Simulation summary

- P-4m2 AlGaAs2(100) [zincblende (110)] on Imma SiB3(110): r²SCAN+rVV10 with HSE06 band edges barrier height for holes going from AlGaAs2 to SiB3 0.485 eV, barrier height for electrons going from SiB3 to AlGaAs2 0.0460 eV
- hexagonal SrIn2P2 (0001) grown on hexagonal Ba4Ta2O9 (0001): r²SCAN+rVV10 with HSE06 band edges barrier height for holes going from SrIn2P2 to Ba4Ta2O9 2.64 eV, barrier height for electrons going from Ba4Ta2O9 to SrIn2P2 -1.95 eV
- Fm-3m CaSe(100) on Ibam SiSe2(110), fit 2: r²SCAN+rVV10 with HSE06 band edges barrier height for holes going from CaSe to SiSe2 1.68 eV, barrier height for electrons going from SiSe2 to CaSe 1.87 eV
- cubic GaP (110) grown on zircon-type HfSiO4 (110): r²SCAN+rVV10 with HSE06 band edges barrier height for holes going from GaP to HfSiO4 4.58 eV, barrier height for electrons going from HfSiO4 to GaP -0.500 eV
- trigonal MgAl2C2 (10-11) grown on α-SeO2 (100): r²SCAN+rVV10 with HSE06 band edges barrier height for holes going from MgAl2C2 to SeO2 3.37 eV, barrier height for electrons going from SeO2 to MgAl2C2 0.879 eV
- Fm-3m NiO(100) on P212121 BaGeO3(001): r²SCAN+rVV10 with HSE06 band edges barrier height for holes going from NiO to BaGeO3 2.38 eV, barrier height for electrons going from BaGeO3 to NiO 1.50 eV
- I-4 BAsO4(100) on P4/nmm BaHI(001): r²SCAN+rVV10 with HSE06 band edges barrier height for holes going from BAsO4 to BaHI -5.11 eV, barrier height for electrons going from BaHI to BAsO4 -1.86 eV
- tetragonal InGaAs2 (100) [zincblende (110)] grown on trigonal BaMg2Sb2 (0001): r²SCAN+rVV10 with HSE06 band edges barrier height for holes going from InGaAs2 to BaMg2Sb2 0.0186 eV, barrier height for electrons going from BaMg2Sb2 to InGaAs2 -0.588 eV
- tetragonal ZnGa2Te4 (001) grown on cubic BaSnO3 (110), fit 4: r²SCAN+rVV10 with HSE06 band edges barrier height for holes going from ZnGa2Te4 to BaSnO3 2.37 eV, barrier height for electrons going from BaSnO3 to ZnGa2Te4 1.32 eV
- cubic ZnS (110) grown on cubic RuSi (110): r²SCAN+rVV10 with HSE06 band edges barrier height for holes going from ZnS to RuSi -1.98 eV, barrier height for electrons going from RuSi to ZnS 0.730 eV
- rock-salt NaH (100) grown on cubic MgSe (100): r²SCAN+rVV10 with HSE06 band edges barrier height for holes going from NaH to MgSe -2.35 eV, barrier height for electrons going from MgSe to NaH 0.00889 eV
- I4/mmm K2MgH4(001) on Pnnm Bi2O2S(011): r²SCAN+rVV10 with HSE06 band edges barrier height for holes going from K2MgH4 to Bi2O2S -0.213 eV, barrier height for electrons going from Bi2O2S to K2MgH4 3.05 eV
- cubic MgTe2 (100) grown on c-BN (100): r²SCAN+rVV10 with HSE06 band edges barrier height for holes going from MgTe2 to BN 3.43 eV, barrier height for electrons going from BN to MgTe2 -0.618 eV
- zinc-blende AlSb (110) grown on cubic CdS (110): r²SCAN+rVV10 with HSE06 band edges barrier height for holes going from AlSb to CdS 1.85 eV, barrier height for electrons going from CdS to AlSb 1.30 eV
- cubic MgS (100) grown on cubic ScN (100): r²SCAN+rVV10 with HSE06 band edges barrier height for holes going from MgS to ScN -1.22 eV, barrier height for electrons going from ScN to MgS 1.69 eV
- orthorhombic P (010) grown on tetragonal Sr2ZnN2 (001): r²SCAN+rVV10 with HSE06 band edges barrier height for holes going from P to Sr2ZnN2 0.258 eV, barrier height for electrons going from Sr2ZnN2 to P -0.970 eV
- hexagonal CaIn2P2 (0001) grown on cubic Si (111): r²SCAN+rVV10 with HSE06 band edges barrier height for holes going from CaIn2P2 to Si 0.567 eV, barrier height for electrons going from Si to CaIn2P2 0.593 eV
- tetragonal Cs2HgO2 (001) grown on PbFCl-type BaHCl (001): r²SCAN+rVV10 with HSE06 band edges barrier height for holes going from Cs2HgO2 to BaHCl 1.96 eV, barrier height for electrons going from BaHCl to Cs2HgO2 0.938 eV
- α-SeO2 (100) grown on hexagonal WSe2 (0001): r²SCAN+rVV10 with HSE06 band edges barrier height for holes going from SeO2 to WSe2 -4.08 eV, barrier height for electrons going from WSe2 to SeO2 -0.481 eV
- orthorhombic SrN6 (011) grown on trigonal CaZn2As2 (10-11): r²SCAN+rVV10 with HSE06 band edges barrier height for holes going from SrN6 to CaZn2As2 -3.55 eV, barrier height for electrons going from CaZn2As2 to SrN6 0.147 eV
- tetragonal HfO2 (001) grown on tetragonal Bi2OS2 (001): r²SCAN+rVV10 with HSE06 band edges barrier height for holes going from HfO2 to Bi2OS2 -3.28 eV, barrier height for electrons going from Bi2OS2 to HfO2 2.08 eV
- orthorhombic RuP2 (101) grown on hexagonal CuAlO2 (10-10), fit 2: r²SCAN+rVV10 with HSE06 band edges barrier height for holes going from RuP2 to CuAlO2 1.33 eV, barrier height for electrons going from CuAlO2 to RuP2 -1.13 eV
- trigonal CaZn2P2 (0001) grown on SiO2 (001) (P4_12_12): r²SCAN+rVV10 with HSE06 band edges barrier height for holes going from CaZn2P2 to SiO2 3.72 eV, barrier height for electrons going from SiO2 to CaZn2P2 -2.34 eV
- SiO2 (101) (P4_12_12) grown on rhombohedral Y6WO12 (10-11): r²SCAN+rVV10 with HSE06 band edges barrier height for holes going from SiO2 to Y6WO12 -1.28 eV, barrier height for electrons going from Y6WO12 to SiO2 1.86 eV
- Pnma CsPbBr3(010) on F-43m InP(110), fit 2: r²SCAN+rVV10 with HSE06 band edges barrier height for holes going from CsPbBr3 to InP -0.244 eV, barrier height for electrons going from InP to CsPbBr3 0.0411 eV
- tetragonal AlInP2 (112) [zincblende (110)] grown on trigonal SrZn2As2 (10-11): r²SCAN+rVV10 with HSE06 band edges barrier height for holes going from AlInP2 to SrZn2As2 -0.901 eV, barrier height for electrons going from SrZn2As2 to AlInP2 0.198 eV
- rhombohedral Bi2Se3 (0001) grown on trigonal MgI2 (0001): r²SCAN+rVV10 with HSE06 band edges barrier height for holes going from Bi2Se3 to MgI2 0.938 eV, barrier height for electrons going from MgI2 to Bi2Se3 -2.98 eV
- Cmcm BaZnOS(010) on I-42d CuGaS2(101): r²SCAN+rVV10 with HSE06 band edges barrier height for holes going from BaZnOS to CuGaS2 -1.22 eV, barrier height for electrons going from CuGaS2 to BaZnOS -0.0213 eV
- P63/mmc MgMoN2(10-10) on I-42d AgInS2(103): r²SCAN+rVV10 with HSE06 band edges barrier height for holes going from MgMoN2 to AgInS2 1.48 eV, barrier height for electrons going from AgInS2 to MgMoN2 1.31 eV
- P4/nmm ThOSe(001) on Pm-3m BaSnO3(100): r²SCAN+rVV10 with HSE06 band edges barrier height for holes going from ThOSe to BaSnO3 -0.268 eV, barrier height for electrons going from BaSnO3 to ThOSe -1.54 eV
- Fm-3m MgS(100) on Fm-3m LaN(100), fit 2: r²SCAN+rVV10 with HSE06 band edges barrier height for holes going from MgS to LaN -1.50 eV, barrier height for electrons going from LaN to MgS 1.69 eV
- Fm-3m Na2Se(111) on F-43m InP(110): r²SCAN+rVV10 with HSE06 band edges barrier height for holes going from Na2Se to InP -0.720 eV, barrier height for electrons going from InP to Na2Se 0.845 eV